DFT results

We ran DFT (PBEsol) on a neutral vacant O site (site 2 of 2) in Ta₅BaO₈ [No. 83] (28-atom simulation cell, with respect to the elemental phases) and found that its defect formation enthalpy ΔHf is 5.85 eV.